Calculated properties

At the r2SCAN+rVV10 level, a regular Si-O bond near the interface of amorphous HfO2 on amorphous SiO2 (1.3 Å into the amorphous SiO2 from interface 1, total charge 0, reaction: Si-O + HF → Si-F + H-O) (remark: one path at one site in one model; an end point may not be fully relaxed; more than one step, with one saddle converged; the path dips below its start; not checked against measurements) shows a forward barrier of 1.29 eV.

At the HSE06-D3(BJ)//r2SCAN+rVV10 level, the etch step (*Si)SiI3 → *SiI + SiI2(g) (SiI2 leaving) on H-terminated Si(111) (one H per surface Si atom) (supercell cross-section 1.15 nm²) (remark: its k-points omit Γ, so the gap may be too wide) shows a calculated gap of the thin slab with its surface states (before the step) of 1.85 eV, a highest occupied level of the slab (before the step, relative to vacuum) of -5.55 eV, a lowest unoccupied level of the slab (before the step, relative to vacuum) of -3.69 eV, a calculated gap of the thin slab with its surface states (at the transition state) of 1.63 eV, a calculated gap of the thin slab with its surface states (after the step, with any gaseous product gone) of 1.85 eV and a highest occupied level of the slab (after the step, with any gaseous product gone, relative to vacuum) of -5.46 eV.

According to PBEsol on r2SCAN+rVV10 geometries, anatase TiO2 with 4 Ga for Ti and 4 Ta for Ti in 8 formula units (lowest arrangement found, stress-free, space group P2/c, the ideal anatase cell's axes a ≤ b) (remark: not checked against measurements) has a mean Born effective charge of Ga along a of 3.96 e, a mean Born effective charge of Ga along b of 3.96 e, a mean Born effective charge of Ga along c of 3.57 e, a mean Born effective charge of Ta along a of 5.80 e, a mean Born effective charge of Ta along b of 5.80 e and a mean Born effective charge of Ta along c of 5.84 e.

At the scalar-relativistic r2SCAN level, a pair of neutral Ta and Au atoms in vacuum (lowest state found, referenced to the free atoms) (remark: not checked against measurements; lacks spin-orbit coupling, which matters here) shows an interaction energy (1.8 Å apart) of 4.981 eV, an interaction energy (2 Å apart) of -0.231 eV and an interaction energy (2.2 Å apart) of -2.327 eV.

At the rev-vdW-DF2 level, B in place of one Si atom 0.4 Å below the Si-terminated TaSi2(10-12) surface (B relaxes off the site) shows a height of B above the clean surface's top atoms of -1.24 Å, a displacement of B from the lattice site of 0.93 Å, a distance from B to the nearest Si of 2.06 Å, a distance from B to the nearest Ta of 2.29 Å, a Bader charge of B of -1.25 e and a largest displacement of a host atom of 0.17 Å.

At the harmonic transition-state theory on RPBE//rev-vdW-DF2 level, the reaction Rh(EtCp)(CO)2* → Rh(cyclo[C(CHCH3)CHCHCHCH])(CO)2* + H* on Rh(111) (remark: a ligand is bound by another atom than usual; it probably has a faster way to split) shows a log10 of the backward rate constant in s⁻¹ (300 °C, per site at unit coverages) of 7.4.

According to r2SCAN, the perfect screw dislocation in zinc sulfide (ZnS) [F-43m] (Burgers vector 1/2⟨110⟩, line along ⟨110⟩, core structure: shuffle set, in the middle of a six-membered ring, dipole array with cores 19 Å apart) (remark: not checked against measurements) has a shortest Zn-S bond (at the core) of 2.28 Å and a longest Zn-S bond (at the core) of 2.53 Å.

According to harmonic transition-state theory on optB88-vdW//rev-vdW-DF2, the reaction CH3CCHC(CH2)O* → CH3CCHCCH2* + O* on Si-terminated NiSi2(111) (remark: the same calculation in rev-vdW-DF2 missed its lab check on barriers; the barrier may be too low, as DFT didn't follow the whole path) has a log10 of the forward rate constant in s⁻¹ (200 °C) of 5.0, a log10 of the forward rate constant in s⁻¹ (300 °C) of 6.5, a log10 of the forward rate constant in s⁻¹ (400 °C) of 7.6 and a log10 of the backward rate constant in s⁻¹ (300 °C, per site at unit coverages) of 5.8.

According to PBE0-D3(BJ), the gas-phase reaction Mg(tBu)2 → MgH(tBu) + Me2C=CH2 has a magnitude of the transition state's imaginary frequency of 874 cm-1, a C-H distance in the transition state (breaking bond) of 1.592 Å, a Mg-C distance in the transition state (breaking bond) of 2.221 Å and a Mg-H distance in the transition state (forming bond) of 1.807 Å.

According to r2SCAN-D4/SMD//B3LYP-D4, aqueous-phase Ge–Cl hydrolysis of Ge(OH)3-Cl by H2O (associative pathway in pure water, 3 extra explicit H2O) (remark: this method missed its lab check; the change with temperature is unreliable) has a log10 of the Eyring rate per bond in s⁻¹ (80 °C, in pure water) of 8.7 and a log10 of the Eyring rate per bond in s⁻¹ (160 °C, in pure water) of 7.7.

According to rev-vdW-DF2//r2SCAN+rVV10, a full inhibitor layer of methoxytrimethylsilane (bound by SiMe3(OMe) → SiC4H11O* + ½ H2) on bare Ru(0001) surface (2.5 molecules per nm² in a 1.57 nm² surface cell) (remark: r2SCAN+rVV10 missed its lab check on layers' densities and losses; a molecule has in effect broken) has a mean reaction energy per molecule of -0.95 eV and a reaction energy of putting back the most weakly held molecule of -0.59 eV.

At the r2SCAN+rVV10 level, SiMe3(NMe2) adsorbed on α-quartz SiO2(0001) with 9.7 geminal silanols per nm² (adsorbed as the whole molecule, 0.70 per square nanometre) shows a shortest hydrogen bond (O-H···N, from the surface's H to the acceptor) of 1.49 Å, a largest change in Si-N bond length on adsorption of 0.051 Å, a largest change in C-N bond length on adsorption of 0.021 Å and a largest change in Si-C bond length on adsorption of -0.010 Å.